When an O atom (bonded to 2 In and 1 Ga; 2.58 Å from the defect) at an O vacancy holding one H (charge +1; as H on metal; the missing O was bonded to 4 In; nearest metals In at 2.0 Å, In at 2.4 Å, In at 2.5 Å, In at 2.6 Å and In at 3.2 Å) in amorphous In-Ga oxide (In:Ga = 3:1) is calculated with r²SCAN (remark: such values missed their lab check; a learned potential made the glass), the ¹⁷O quadrupolar coupling constant C_Q is 5.66 MHz and the EFG asymmetry parameter η is 0.04.
We ran r2SCAN with HSE06 band edges on a C_B center in zinc blende BAs (remark: this method missed its lab check) and found that its (+/0) CTL above the VBM is 1.47 eV and its (+/0) CTL below the CBM is 0.35 eV.